HSE predicts that NaAgCrO4 (I-4) has a ρ of 3.287 g/cm³, an avg. NN distance r_NN of 1.833 Å, a unit cell dimension a of 5.466 Å, a unit-cell parameter c of 8.349 Å and a mean distance between the sodium site and the 4 closest atoms of 2.316 Å.
HSE gives LiCoSi2O6 (R3) a ρ of 4.621 g/cm³, an avg. NN distance r_NN of 1.774 Å, a unit cell dimension a of 4.666 Å, a unit-cell parameter c of 12.47 Å and a mean distance between the cobalt site and the 6 closest atoms of 1.877 Å.
r²SCAN predicts that Ta2CN (I4_1/amd, No. 141) has a ρ of 14.69 g/cm³, an avg. NN distance r_NN of 2.168 Å, a unit cell dimension a of 4.430 Å, a unit-cell parameter c of 8.939 Å and a smallest separation between any tantalum atom and another atom of 2.151 Å.
r²SCAN gives CoCuAl4 (C2/m, No. 12) a ρ of 4.795 g/cm³, an avg. NN distance r_NN of 2.553 Å, a unit cell dimension a of 8.455 Å, a b of 3.477 Å, a unit-cell parameter c of 5.776 Å and a conventional-cell β of 110.0 deg.
r²SCAN gives Al2PbZrO6 (R3, No. 146) a ρ of 6.908 g/cm³, an avg. NN distance r_NN of 1.975 Å, a unit cell dimension a of 5.270 Å, a unit-cell parameter c of 13.44 Å and a mean distance between the aluminum site and the 6 closest atoms of 1.944 Å.
GGA-PBEsol predicts that Na3BrI2 (Cc, No. 9) has a ρ of 2.756 g/cm³, an avg. NN distance r_NN of 2.900 Å, a unit cell dimension a of 8.385 Å, a b of 14.65 Å, a unit-cell parameter c of 8.340 Å and a conventional-cell β of 108.7 deg.
r²SCAN predicts that Sr2RuPt3Si4 (P-4m2, No. 115) has a ρ of 8.961 g/cm³, an avg. NN distance r_NN of 2.606 Å, a unit cell dimension a of 4.215 Å, a unit-cell parameter c of 10.16 Å and a mean distance between the ruthenium site and the 4 closest atoms of 2.449 Å.
GGA-PBEsol predicts that cubic perovskite thallium manganese trifluoride (+2% uniaxial strain along [001]) has a ρ of 7.002 g/cm³, an avg. NN distance r_NN of 2.275 Å, a smallest first-neighbour distance of thallium of 2.957 Å, a first-shell Tl bond distance (max.) of 2.996 Å and an average lateral strain of -0.606 %. As measured, unstrained TlMnF3 (cubic perovskite, Pm-3m) has a density of 6.79 g/cm³.
GGA-PBEsol gives Y3Ni3Sn (Cmcm) a ρ of 6.874 g/cm³, an avg. NN distance r_NN of 2.616 Å, a unit cell dimension a of 4.114 Å, a b of 9.802 Å, a unit-cell parameter c of 13.46 Å and an average distance from the Ni site to its first coordination shell of 2.364 Å.
r²SCAN predicts that Ti2VAu (P4/mmm, No. 123) has a ρ of 9.021 g/cm³, an avg. NN distance r_NN of 2.702 Å, a unit cell dimension a of 3.151 Å, a unit-cell parameter c of 6.371 Å and a smallest separation between any gold atom and another atom of 2.819 Å.
r²SCAN gives Sn7STe6 (C2/m, No. 12) a ρ of 6.192 g/cm³, an avg. NN distance r_NN of 3.074 Å, a unit cell dimension a of 14.79 Å, a b of 4.462 Å, a unit-cell parameter c of 13.32 Å and a conventional-cell β of 96.19 deg.
r²SCAN predicts that Hf2Ti4PtSb (Pm) has a ρ of 9.998 g/cm³, an avg. NN distance r_NN of 2.616 Å, a unit cell dimension a of 5.234 Å, a b of 5.213 Å, a unit-cell parameter c of 5.267 Å and a conventional-cell β of 90.10 deg.
r²SCAN gives Co2AgCu3Al2 (R3m) a ρ of 7.687 g/cm³, an avg. NN distance r_NN of 2.477 Å, a unit cell dimension a of 4.142 Å, a unit-cell parameter c of 20.52 Å and an average distance from the Co site to its first coordination shell of 2.637 Å.
r²SCAN gives MgZrGa6 (C2/m) (C2/m order) a ρ of 6.426 g/cm³, an avg. NN distance r_NN of 2.840 Å, a unit cell dimension a of 11.72 Å, a b of 8.258 Å, a unit-cell parameter c of 9.024 Å and a conventional-cell β of 108.6 deg.
r²SCAN predicts that Hf2CrSi2 (C2/m) (spins alternating (010) planes) has a ρ of 9.476 g/cm³ and an avg. NN distance r_NN of 2.506 Å.
r²SCAN gives CuGa2PSe2 (I-4m2) a ρ of 5.096 g/cm³, an avg. NN distance r_NN of 2.380 Å, a unit cell dimension a of 3.898 Å, a unit-cell parameter c of 16.81 Å and a mean distance between the copper site and the 4 closest atoms of 2.394 Å.
r²SCAN predicts that VRuFeIn (F-43m, No. 216) (remark: doubtful: a missing or small moment may come from starting with too little spin, or none) has a ρ of 9.591 g/cm³, an avg. NN distance r_NN of 2.628 Å, a unit cell dimension a of 6.068 Å and a mean distance between the vanadium site and the 8 closest atoms of 2.628 Å.
r²SCAN gives Ta5Cr (P-3m1, No. 164) a ρ of 15.56 g/cm³, an avg. NN distance r_NN of 2.777 Å, a unit cell dimension a of 4.572 Å, a unit-cell parameter c of 5.642 Å and a mean distance between the chromium site and the 8 closest atoms of 2.785 Å.
r²SCAN gives Sr2Zn3Cd5 (P-4m2, No. 115) a ρ of 6.406 g/cm³, an avg. NN distance r_NN of 2.869 Å, a unit cell dimension a of 4.572 Å, a unit-cell parameter c of 11.58 Å and an average distance from the Cd site to its first coordination shell of 2.837 Å.
HSE gives BaBi2HfO6 (R3) a ρ of 8.444 g/cm³, an avg. NN distance r_NN of 2.181 Å, a unit cell dimension a of 6.073 Å, a unit-cell parameter c of 15.33 Å and a mean distance between the barium site and the 6 closest atoms of 2.681 Å.
HSE predicts that Sc3BN4 (Imm2, No. 44) has a ρ of 3.400 g/cm³, an avg. NN distance r_NN of 1.834 Å, a unit cell dimension a of 3.178 Å, a b of 10.05 Å and a unit-cell parameter c of 6.170 Å.
GGA-PBEsol predicts that HfFeIr2Co2Ga2 (P-4m2, No. 115) has a ρ of 13.63 g/cm³, an avg. NN distance r_NN of 2.551 Å, a unit cell dimension a of 4.010 Å, a unit-cell parameter c of 6.637 Å and a mean distance between the iron site and the 8 closest atoms of 2.522 Å.
r²SCAN predicts that copper indium ditelluride (Pmn2_1, No. 31) has a ρ of 5.905 g/cm³, an avg. NN distance r_NN of 2.635 Å, a unit cell dimension a of 4.428 Å, a b of 8.872 Å, a unit-cell parameter c of 6.206 Å and a smallest separation between any copper atom and another atom of 2.575 Å. In experiments on CuInTe2 (chalcopyrite, I-42d), the density is 6.1 g/cm³.
GGA-PBEsol gives Ba2TlSbO6 (R-3, No. 148) a ρ of 7.798 g/cm³, an avg. NN distance r_NN of 2.164 Å, a unit cell dimension a of 5.977 Å, a unit-cell parameter c of 14.39 Å and a mean distance between the antimony site and the 6 closest atoms of 2.002 Å.